Calculated properties

Calculations on a Cl atom (in ClMoO2; bonded to Mo) of the adsorbed product of the step N-H* + MoO2Cl2 → N-MoO2Cl* + HCl on aminated monoclinic HfO2(001) (bridging NH2: 3.8 nm⁻², bridging OH: 3.8 nm⁻²) (θ = 0.95 nm⁻²) with HSE06 ΔSCF on r2SCAN+rVV10 geometries (remark: not checked against measurements; the surface is metastable, as it has a lower form; the product may have lower forms) yield a Cl 2p3/2 XPS chemical shift referenced to the Cl atom bonded to Mo in the free MoO2Cl2 molecule of -3.35 eV.